{"compound": "amorphous In-Ga-Zn oxide (In:Ga:Zn = 2:1:2)", "system": "In atom (neighbours O at 2.00, 2.05, 2.13 and 2.18 Å; nearest metal Zn at 3.15 Å; 2.49 Å from the defect) at an O vacancy (charge +1; the missing O was bonded to 1 In and 3 Zn; nearest metals Zn at 1.5 Å, Zn at 2.1 Å, In at 2.5 Å, Zn at 3.5 Å and Ga at 3.6 Å)", "method": "HSE06 on r2SCAN geometries", "remark": "a learned potential made the glass; it may ionize in a larger cell; this form is never the stable one in HSE06", "net s spin on the atom (in its PAW sphere) [electrons]": 0.014, "net p spin on the atom (in its PAW sphere) [electrons]": 0.013, "net d spin on the atom (in its PAW sphere) [electrons]": 0.006}